Calculated properties

[PBEsol ΔSCF on r2SCAN+rVV10 geometries] bare α-Al2O3(0001), Si atom (in H5Si2; bonded to 2 H and Si, and to O of the surface) of reacted Si2H6 (split into H5Si2 (on O) and H (on Al)), coverage 0.73 per nm² (remark: not checked against measurements; other products may be lower): Si 2p3/2 core-level shift with respect to Si bound to 3 H and another Si in gaseous Si2H6 = 0.27 eV